RPBE on r²SCAN geometries gives Re migration by the interstitial mechanism in Ti2AlC (space group P63/mmc) (remark: not checked against measurements) a migration barrier within the (001) plane of 0.72 eV, an upper bound on the barrier to 3D long-range migration, E<sub>m</sub> of 6.51 eV and a transition-state solution energy of Re, highest saddle, vs. elemental bulk Re of 2.45 eV. DFT (r2SCAN) gives an O atom (bonded to 1 In, 1 Ga and 2 Zn; 3.60 Å from the defect) at two interstitial H from a split H2 (charge 0; as one H on metal and a hydroxyl; the metals nearest to either H are Zn at 1.6 Å, Ga at 2.4 Å, Zn at 2.5 Å, Ga at 2.6 Å and Zn at 2.7 Å) in underdense amorphous InGaZnO<sub>4</sub> of density 5.53 g/cm³ (remark: such values missed their lab check; a learned potential made the glass) a ¹⁷O quadrupolar coupling constant C_Q of 3.70 MHz and an asymmetry parameter of the nuclear quadrupole interaction of 0.81. DD-r²SCAN predicts that Si-site Mg paired with Si-site vanadium in 4H-SiC (in its lowest form at each charge) (remark: not checked against measurements) has a defect relaxation volume in charge state -1 at E<sub>F</sub> = E<sub>VBM</sub> of 9.6 Å^3, a relaxation volume of the defect with charge -1, electron chemical potential at the CBM of 9.1 Å^3, a rate of change of the formation energy with equibiaxial tensile strain in (001), charge -1, Fermi level at the top of the valence band of -272 meV/%, a strain derivative of the defect formation energy for uniaxial stress along [100] (tensile strain positive), charge state -1, E<sub>F</sub> at the VBM, minimum over defect orientations of -111 meV/% and a maximum strain derivative of the defect formation energy over orientations, uniaxial tension along [100], charge state -1, Fermi level at the VBM of -107 meV/%. DFT (r2SCAN) predicts that a Ga atom (with a share of the trapped electrons; neighbours O at 1.90, 1.95 and 1.95 Å; nearest metal Ga at 2.50 Å; 1.09 Å from the defect) at an O vacancy with one H 3.0 Å away (charge -1; as H on metal; the missing O was bonded to 2 Ga and 2 Zn; the metals nearest to the vacant site are Ga at 1.1 Å, Ga at 1.7 Å, Zn at 2.5 Å, Ga at 3.2 Å and Zn at 3.4 Å) in amorphous oxide of Ga and Zn in the atomic ratio 2:1 (remark: a learned potential made the glass; metals trap two of the electrons; includes a lasting rearrangement of the glass) has an increase in s-electron count within the atomic sphere relative to the same atom without the defect of 0.16. r²SCAN with HSE06 band edges gives Al-site Fe (FeAl) in Al<sub>8</sub>SbAs<sub>7</sub> (space group F-43m) (an ordered alloy, on the 16e site with 3 As + 1 Sb neighbours at a mean 2.49 Å) (remark: such peaks were too low in GaN; this method missed its lab check on levels) an emission maximum assuming radiative hole capture by a center of charge -1 of 1.07 eV. HSE06 on r²SCAN geometries predicts that an O atom (bonded to 3 Ga; 3.14 Å from the defect) at interstitial H (charge +1; as a hydroxyl; nearest metals Ga at 2.3 Å, Ga at 2.8 Å, Ga at 2.9 Å, Zn at 2.9 Å and Ga at 3.1 Å) in amorphous oxide of Ga and Zn in the atomic ratio 5:1 (remark: such values missed their lab check; a learned potential made the glass) has a ¹⁷O quadrupolar coupling constant C_Q of 5.35 MHz. ωB97M-V//ωB97X-D3(BJ) predicts that the gas-phase reaction CoCp2 + Si(OH)3(Si(OH)3) → Co(Si(OH)3)Cp + Si(OH)3(cyclo[CHCHCHCHCH]) (second reactant: a molecular model of an oxygen vacancy, which is an Si-Si bond; surface modeled: silica) (remark: not checked against measurements; a ground state's spin is unsure) has a heat of reaction ΔH at 298 K of 102.0 kJ mol⁻¹, a ΔG<sub>rxn</sub> (100 °C, 1 bar) of 84.2 kJ mol⁻¹, a ΔG<sub>rxn</sub> (200 °C, 1 bar) of 79.7 kJ mol⁻¹, a ΔG<sub>rxn</sub> (300 °C, 1 bar) of 75.2 kJ mol⁻¹ and a ΔG<sub>rxn</sub> (400 °C, 1 bar) of 70.8 kJ mol⁻¹. harmonic transition-state theory on optB88-vdW//rev-vdW-DF2 gives the surface reaction cyclo[C(CH<sub>3</sub>)N(CH<sub>3</sub>)SiHN(CH<sub>3</sub>)](ads) → cyclo[C(CH<sub>3</sub>)N(CH<sub>3</sub>)SiN(CH<sub>3</sub>)](ads) + H(ads) on Ni(111) (remark: the same calculation in rev-vdW-DF2 missed its lab check on barriers; the barrier may be far too high, as the top wasn't joined to the reactant; no saddle, as the path falls straight to the products) a base-10 logarithm of the forward reaction rate constant in s⁻¹ at 200 °C of 8.8, a base-10 logarithm of the forward reaction rate constant in s⁻¹ at 300 °C of 9.3, a base-10 logarithm of the forward reaction rate constant in s⁻¹ at 400 °C of 9.7 and a log₁₀(k_−1/s⁻¹), reverse step, per site with θ = 1 for each reacting adsorbate, T = 300 °C of 6.0. r²SCAN+rVV10 gives a wurtzite-structured Zn<sub>0.67</sub>Mg<sub>0.33</sub>O(0001) thin film with hafnium (0001) top and bottom electrodes shorted together (8 cation planes thick, ordered alloy with zigzag chains of the rarer cation, hcp Hf strained to fit the film, single domain) (remark: not checked against measurements) a bulk-averaged out-of-plane polar cation–anion offset Δz<sub>bulk</sub> of 0.61 Å. DFT (r2SCAN) predicts that an O atom (bonded to 1 In and 2 Ga; 2.46 Å from the defect) at an O vacancy (charge 0; the missing O was bonded to 2 Ga and 1 Zn; nearest metals Zn at 1.6 Å, Ga at 1.7 Å, Ga at 2.3 Å, Ga at 2.8 Å and Zn at 3.7 Å) in In-Ga-Zn oxide (amorphous, 1:2:1 metal atomic ratio) (remark: not checked against measurements; a learned potential made the glass; with the core hole its sign may differ) has a ΔE<sub>B</sub>(O 1s, initial state) with respect to the pristine-film O average of -0.03 eV and an O 1s BE shift (initial state only, same atom, defective minus pristine) of 0.30 eV. rev-vdW-DF2 predicts that an ordered monolayer of the phosphonic acid C12H27O3P (R-PO(OH)2 → RPO3H* + H*, R = dodecyl, H* on a surface anion) on bare (10-10) surface of GaN (2.43 molecules per nm², 2 per cell) (remark: protons moved, so the layer isn't quite the equation's product) has a total number of gauche linkages in the tails of 1 per cell, a ⟨N<sub>bonds</sub>⟩ (molecule–surface) of 2 per molecule and a mean d(O_mol–Ga_surf) of 1.86 Å. transition-state theory on r²SCAN+rVV10 predicts that the reaction Se-Se + CH3OH → Se-OCH3 + H-Se of one molecule with one Se-Se bond in GeSe<sub>2</sub> glass (at one 2.35 Å bond picked as typical, with the attacked Se bonded to 1 Se and 1 Ge, and the leaving Se to 1 Se and 1 Ge at an angle of 97° to the bond) (remark: not checked against measurements; a learned potential made the glass; may be several orders of magnitude too high; includes a lasting rearrangement of the glass; no tunnelling or back reaction) has a log10(r/s⁻¹) for the per-bond rate r at 25 °C and an equilibrium gas pressure of 1 bar of -30.1. LAK on r²SCAN geometries predicts that an O atom (bonded to 3 In at 2.06 to 2.15 Å) in In-Ga-Zn oxide (amorphous, 3:2:1 metal atomic ratio) (defect-free, quenched sample 8) (remark: such values missed their lab check; a learned potential made the glass) has a ¹⁷O quadrupolar coupling constant C_Q of -3.99 MHz. hybrid DFT (HSE06) gives the S–Sn complex (SO–SnHf) in monoclinic HfO<sub>2</sub> (space group P2<sub>1</sub>/c) (charge -1, spin 1/2, on the O site with 3 Hf at a mean 2.08 Å, about C1 symmetry, nucleus: Hf with 7 O at 2.06 to 2.20 Å, 3.88 Å from the atom with the most spin) (remark: this charge is never the stable one; the isotropic part lacks core polarization) a ¹⁷⁷Hf A-tensor eigenvalue of smallest magnitude of 10.4 MHz, a ¹⁷⁷Hf A-tensor eigenvalue of intermediate magnitude of 11.0 MHz and a principal component of A(¹⁷⁷Hf) with the largest absolute value of 13.7 MHz. rev-vdW-DF2 predicts that the reaction Ru(acac)2(CO)2* → Ru(acac)2(CO)* + CO* on Ru(10-15) precovered with 5.9 CO per nm² (1.69 nm² cell, acac: acetylacetonate) (remark: this method missed its lab check on clean surfaces' barriers) has an activation energy (E<sub>a</sub>) relative to the adsorbed reactant state of 0.04 eV. RPBE on r²SCAN geometries predicts that Pd diffusion by exchange with a vacancy in IrAl (space group Pm-3m) (on Ir's site, paired with a vacancy of Ir) (remark: not checked against measurements; an upper bound; activation energies built on it missed their lab check) has a migration barrier in all three dimensions of 4.28 eV and a highest saddle-point energy for solute jumps, relative to the most stable solute–vacancy pair of 2.63 eV.